Au4Rh (I4/m)
functional: r2SCAN
absorption of a small sphere in water (400 to 700 nm): 14 μm²/μm³
absorption of a small sphere in water (700 to 1350 nm): 3.9 μm²/μm³

CaFeO5Ta (C2/c)
functional: r2SCAN+U shifted to the HSE06 gap
refractive index at 589 nm (at 21° from c): 2.03
refractive index at 589 nm (at 45° from a): 2.07
refractive index at 589 nm (along b): 2.08